DFT results

[optB86b-vdW] Ag2HfZn3 in P4/mmm, #123 (remark: doubtful: it includes the strain energy of another functional's geometry): formation energy = -0.11 eV per atom
[HSE03] YMoO4 in C2/c, #15 (remark: doubtful): calculated band gap = 0.75 eV
[rVV10] Mo2PtS6 in C2/m, #12, on the lattice of Sn2PtS6: density of states within about 0.2 eV of the Fermi level = 0.477 states/eV per atom
[MACE-MPA-0 (machine-learned potential)] LaRh2B2C in I4/mmm, #139, on the lattice of LaRh2B2N: lowest optical phonon at the zone centre (negative if imaginary) = 101.5 cm⁻¹
[HSE06+BSE] CsGeO6I in P312, #149: binding energy of the lowest direct exciton = 1.795 eV, refractive index at 589 nm with excitons = 1.812
[PET-MAD-S 1.6 (machine-learned potential)] RbIn2ClBr2 in I4/mmm, #139: volume = 36.3 Å³ per atom
[M06-HF] In3NbO4 in Imm2, #44: calculated smallest direct gap = 6.890 eV
[HSE06 hybrid DFT] ordered Sr0.5Ca0.5Ag in Fm-3m, #225: calculated band gap = 0.00 eV
[r2SCAN meta-GGA] Sr2ZnNAs in P2_1/m, #11: volume = 22.6 Å³ per atom
[LDA (VWN)] AgInTe2 (silver indium telluride) in R-3m, #166, on the lattice of AgBiTe2: calculated band gap = 0.00 eV [measured: unstrained AgInTe2 (I-42d): band gap = 1.0 eV]
[PET-OMAD-S (machine-learned potential)] ZrNb4 in R-3m, #166 (remark: without LO-TO splitting): highest zone-center phonon frequency = 176 cm⁻¹
[mBEEF] Zr4ZnSn in I422, #97: density of states within about 0.2 eV of the Fermi level = 1.049 states/eV per atom
[DD-RSH-CAM] Dion–Jacobson layered perovskite CsSr2Nb3O10: calculated smallest direct gap = 4.632 eV
[HSE06 hybrid DFT] Co3Pt6Ni2Pd in P-1: formation energy = -0.40 eV per atom
[HSE06 hybrid DFT] CsNaSn2O3 in C2: calculated smallest direct gap = 2.509 eV
[r2SCAN meta-GGA] TiTa2W5 in I4/mmm, #139: formation energy = -0.05 eV per atom
[optB88-vdW] AuBiO4 in I-4: mean electron effective mass = 0.54 electron masses
[HSE06 hybrid DFT] Mo2CSi in Pmm2, #25: formation energy = 0.01 eV per atom
[DFT-LDA] Ca3Hg2P4 in C2/m, #12, on the lattice of Ca3Zn2P4: density of states within about 0.2 eV of the Fermi level = 0.117 states/eV per atom
[GW (G0W0 from r2SCAN)] BaCu2HfS4 in I222, #23, -1.2% uniaxial strain along [100]: calculated smallest direct gap = 2.535 eV
[DFT (PBEsol)] SnGeSi2O8 in Cmm2: mean electron effective mass = 0.31 electron masses
[HSE06 hybrid DFT] LuScV2O8 in I-4m2, #119: calculated smallest direct gap = 4.399 eV
[DFT (PBEsol)] Ba3CaH4N4 in I4mm, #107: volume = 15.6 Å³ per atom
[DFT (PBEsol)] GaB2NP2 in P3m1: calculated smallest direct gap = 0.985 eV